Computed values

At the optB86b-vdW level, Fe₃Al₂Si₄ [Cmcm] shows a Fe spin moment of 0.00 μB. At the vdW-DF2 level, iron oxychloride [Pmmn] shows a Fe spin moment of 3.38 μB. At the revPBE level, berthierite (FeSb₂S₄) (remark: it relaxed far from the starting structure) shows a Fe spin moment of 3.14 μB. According to LAK, Fe₂MnGa [Fm3̄m] has a Fe spin moment of 3.13 μB and a Mn spin moment of 3.71 μB.